Calculated properties

Calculations on hexagonal Mg6Sr2Zn3 (P-62m) with DFT-r2SCAN yield a colour CIELAB (L*) of 88, a colour CIELAB (a*) of 7, a colour CIELAB (b*) of 8 and a colour CIELAB (C*) of 11.
With DFT-r2SCAN, we obtain for tetragonal AlFePt2 (P4/mmm) a colour CIELAB (L*) of 84, a colour CIELAB (a*) of -2, a colour CIELAB (b*) of 4 and a colour CIELAB (C*) of 5.
Calculations on orthorhombic Au4Ga3Sn (Pmm2) with DFT-r2SCAN yield a colour CIELAB (L*) of 91, a colour CIELAB (a*) of 0.00, a colour CIELAB (b*) of 0.00 and a colour CIELAB (C*) of 0.00.
Calculations on tetragonal CeIrSi2Tc (I-4m2) with DFT-r2SCAN yield a colour CIELAB (L*) of 75, a colour CIELAB (a*) of -4, a colour CIELAB (b*) of 4 and a colour CIELAB (C*) of 6.
With r2SCAN+rVV10, we obtain for cubic AuBi4Pt2 (Fd-3m) a colour CIELAB (L*) of 81, a colour CIELAB (a*) of 1, a colour CIELAB (b*) of -4 and a colour CIELAB (C*) of 4.
With DFT-r2SCAN, we obtain for rhombohedral HfMg (R-3m) a colour CIELAB (L*) of 84, a colour CIELAB (a*) of -6, a colour CIELAB (b*) of 0.00 and a colour CIELAB (C*) of 6.
Calculations on La2Ru12Si7 (P-6) with DFT-r2SCAN yield a colour CIELAB (L*) of 80, a colour CIELAB (a*) of -2, a colour CIELAB (b*) of 5 and a colour CIELAB (C*) of 5.
With DFT-r2SCAN, we obtain for tetragonal AlGa4Pd3Y2 (P-4m2) a colour CIELAB (L*) of 79, a colour CIELAB (a*) of 6, a colour CIELAB (b*) of 14 and a colour CIELAB (C*) of 15.
With DFT-r2SCAN, we obtain for tetragonal In4Rb (I4/mmm) a colour CIELAB (L*) of 82, a colour CIELAB (a*) of -4, a colour CIELAB (b*) of 7 and a colour CIELAB (C*) of 8.
Calculations on cubic BaPd4Sn12 (Im-3) with DFT-r2SCAN yield a colour CIELAB (L*) of 85, a colour CIELAB (a*) of -3, a colour CIELAB (b*) of 1 and a colour CIELAB (C*) of 3.
With DFT-r2SCAN, we obtain for rhombohedral C2NbSc2 (R-3m) a colour CIELAB (L*) of 71, a colour CIELAB (a*) of 1, a colour CIELAB (b*) of 11 and a colour CIELAB (C*) of 11.
With r2SCAN+rVV10, we obtain for orthorhombic Ba3Bi2O (Cmcm) a colour CIELAB (L*) of 58, a colour CIELAB (a*) of 5, a colour CIELAB (b*) of -3 and a colour CIELAB (C*) of 6.